crystal, space group, method, ΔHf [eV/atom]
orthorhombic Ta2MoCoIr2Si3, "Amm2, orthorhombic", GGA-PBEsol, -0.7